transition-state theory on rev-vdW-DF2//r2SCAN+rVV10 predicts that the reaction [C2H3O2]* + HfCl4 → Cl* + [C2H3O2]HfCl3* at a full inhibitor layer of acetic acid (bound by AcOH + OH* → C2H3O2* + H2O; 4.1 per nm²) on amorphous MoO3 with 4.1 OH per nm² (a model of molybdenum's native oxide) (1.46 nm² cell, gas at 10 Pa) (remark: not checked against measurements; a lower path may exist; a structure isn't fully relaxed; a surface atom is drawn up, over an unknown barrier; from a constrained structure, not a true saddle; in the adsorbed product the ligand only bridges to the surface; one patch of a glass that a learned potential made; other bonds change too; the reference layer relaxed to a lower form; with estimated vibrations) has a log10(k_rev/s⁻¹) at 250 °C of 5.9.